First-principles data

PBEsol, with the gap widened to HSE06's run on barium diselenide (BaSe2) (C2/c) finished: ε∞ (scissor-corrected to the HSE06 gap) = 6.4, static permittivity εs (HSE06-corrected band gap) = 11.4